[r²SCAN] CaPdAgPb2 (space group I-4m2): density = 8.626 g/cm³, mean distance to the nearest neighbour = 2.931 Å, lattice constant a = 4.688 Å, lattice constant c = 11.72 Å, mean distance from the Pb site to its 5 nearest neighbours = 2.797 Å
[r²SCAN] tetragonal Pt6GaGe (space group I-42m, #121), (001) biaxial strain, ε = -0.8%: volume = 15.0 Å³ per atom
[r2SCAN+D3(BJ)] monoclinic C7H5As (space group Pc, #7): mean distance from the As site to its 2 nearest neighbours = 1.843 Å
[revM06] monoclinic Cs4CdZnPb2 (space group C2/m, #12): theoretical band gap = 1.50 eV
[r²SCAN] orthorhombic Pd4SiGe3 (space group Pmm2, #25): density = 7.004 g/cm³, mean distance to the nearest neighbour = 2.445 Å, lattice constant a = 2.847 Å, lattice constant b = 3.893 Å, lattice constant c = 14.37 Å, mean distance from the Pd site to its 4 nearest neighbours = 2.542 Å
[r²SCAN] monoclinic Ga2Al8P4Sb5As (space group C2, #5), (001) biaxial strain, ε = +1%: volume = 25.2 Å³ per atom
[DD-r2SCANH] CH8N4O4S (space group P-1): theoretical smallest direct gap = 9.630 eV
[r2SCAN+D3(BJ)] trigonal InBi4Se7 (space group P-3m1, #164): energy of formation = -0.44 eV per atom
[SevenNet-l3i5 (machine-learned potential)] orthorhombic MnFeCo3Ni3 (space group Cccm, #66): bulk modulus = 194 GPa
[GGA-PBEsol] SrPb4O5 (space group C2/m): mean distance from the Pb site to its 6 nearest neighbours = 2.608 Å
[HSE12s] hexagonal Eu2Zn2GeSn (space group P-6m2, #187) (remark: doubtful: it relaxed to a cell whose proportions differ from the given one's by over 8%): bulk modulus = 43 GPa
[HSE06@PBE] orthorhombic In2AlP3 (space group Imm2, #44), fixed In2AlAs3 cell: theoretical band gap = 1.36 eV